Simulation summary

Yttrium at the zirconium position complexed with nitrogen at the oxygen position in monoclinic ZrO2 (P21/c, #14) (charge +1, spin 1/2, on the O site with 3 Zr at a mean 2.09 Å, about C1 symmetry, nucleus: Zr with 7 O at 2.07 to 2.32 Å, 3.19 Å from the atom with the most spin) was studied in r2SCAN on HSE06 geometries (remark: the isotropic part lacks core polarization; in a test radical the isotropic part was over 25% off the all-electron value), where its axial ⁹¹Zr hyperfine coupling b (A∥ = a + 2b) equals -1.84 MHz.